Computed values

Compound & Space group & Case & Method & Remark & Result \\
\hline
MnAl12 & Im-3 & Sb substituting for Mn, 1 in 4 & DFT-HSE06 & - & mean density of states in a window of roughly ±0.4 eV centred on E$_{F}$ 0.325 states/eV per atom \\
Hf5Co4Zn & P4/mmm & - & HISS & - & mean density of states in a window of roughly ±0.2 eV centred on E$_{F}$ 0.273 states/eV per atom; spin polarization near the Fermi level 73.50 %; largest single-site spin moment (m$_{max}$) 1.717 μB \\
triclinic MoCuAl$_{10}$ & No. 2 & point defect V$_\text{Al}^{×}$ (next to 10 Al, 1 Cu and 1 Mo), 36-site supercell, all Δμ = 0 relative to the elemental phases & DFT-HSE06 & doubtful: it includes the strain energy of another functional's geometry & defect formation energy 0.25 eV \\
At1 Co1 O6 Pb1 & P312 & neutral F at an interstitial site, 27-atom supercell, elemental reference states & DFT (LDA) & doubtful: it includes the strain energy of another functional's geometry & defect formation energy -1.51 eV \\
orthorhombic K$_{4}$Ag$_{2}$SbBi & No. 38 & point defect V$_\text{Ag}^{×}$, 32-atom host supercell & HLE16 & - & calculated widest gap in the density of states around E$_{F}$ 1.303 eV; calculated E$_{gap}$ (HOMO-LUMO) 0.000 eV \\
tetragonal NbPd$_{2}$ & No. 139 & - & r2SCAN+D3(BJ) & - & enthalpy of formation -0.40 eV per atom \\
orthorhombic CaCuSn & No. 62 & point defect V$_\text{Sn}^{×}$, 24-atom host supercell & HISS & - & mean density of states in a window of roughly ±0.4 eV centred on E$_{F}$ 0.337 states/eV per atom \\
BeZn2Te3 & Imm2 & (100) surface, 10.4 Å film & DFT (LDA) & - & calculated E$_{g}$ (direct) 1.926 eV \\
PbFCl-type BaFI & - & - & SCAN & - & calculated widest gap in the density of states around E$_{F}$ 4.507 eV; calculated E$_{gap}$ (HOMO-LUMO) 4.507 eV \\
tetragonal RuPt$_{2}$ & No. 139 & (0 0 1) surface plane, 5.8 Å thick film & HISS & - & work function φ 5.40 eV \\
orthorhombic Ni$_{2}$Zr$_{2}$Ge$_{3}$ & No. 63 & - & MACE-MPA-0 (machine-learned potential) & - & bulk modulus B 148 GPa \\
cubic Laves phase NbCr$_{2}$ & - & point defect In$_\text{Cr}$, 1 of 16 replaced & DFT (LDA) & - & mean density of states in a window of roughly ±0.4 eV centred on E$_{F}$ 1.035 states/eV per atom \\
orthorhombic BaIrIn$_{2}$ & No. 63 & (1 1 0) surface plane, 8.2 Å thick film & HSEsol+SOC & doubtful: it includes the strain energy of another functional's geometry & surface energy per unit area 1.00 J/m2 \\
orthorhombic Cs$_{2}$Mn$_{3}$Te$_{4}$ & No. 72 & - & r2SCAN+rVV10 & not the ground state & calculated widest gap in the density of states around E$_{F}$ 1.138 eV; calculated E$_{gap}$ (HOMO-LUMO) 1.138 eV \\
CuAgAl2S2Te2 & P1 & - & GAM & - & enthalpy of formation -0.18 eV per atom \\
cubic Sr$_{3}$MgO & No. 221 & point defect F$_\text{O}$, 1 of 8 replaced & SevenNet-l3i5 (machine-learned potential) & - & substitution energy -0.29 eV \\
hexagonal La$_{3}$NiAlS$_{7}$ & No. 173 & point defect P$_\text{S}$ (site 3 of 3), 1 of 28 replaced & vdW-DF2 & not the ground state & calculated E$_{gap}$ (HOMO-LUMO) 0.120 eV \\
MgZn2-type ScTc$_{2}$ & - & - & DFT (LDA) & - & mean density of states in a window of roughly ±0.4 eV centred on E$_{F}$ 0.941 states/eV per atom \\
monoclinic ordered Mg$_{0.5}$Cd$_{0.25}$Zn$_{0.25}$S & No. 8 & (0 1 0) surface plane, 8.0 Å thick film & DFT-HSE06 & - & IP 6.99 eV \\
tetragonal Sr$_{5}$Cu$_{2}$O$_{8}$ & No. 139 & - & PBE0 & - & calculated widest gap in the density of states around E$_{F}$ 2.770 eV; calculated E$_{gap}$ (HOMO-LUMO) 2.770 eV \\
Mn2AgAl3 & P4/mmm & (101) surface, 10.7 Å film & DFT (LDA) & - & net magnetization 0.97 Bohr magnetons per atom \\
monoclinic BaIrCu & No. 12 & point defect La$_\text{Ba}$, 1 of 12 replaced & BEEF-vdW & doubtful: it includes the strain energy of another functional's geometry & substitution energy -0.58 eV \\
monoclinic V$_{2}$CuGa & No. 11 & (0 1 0) surface plane, 9.4 Å thick film & DFT (LDA) & doubtful: it includes the strain energy of another functional's geometry & surface energy per unit area 2.26 J/m2 \\
monoclinic ordered Ba$_{0.75}$Sr$_{0.25}$PtTe & No. 12 & - & PET-MAD-S 1.6+D3(BJ) (machine-learned potential) & - & enthalpy of formation -1.27 eV per atom \\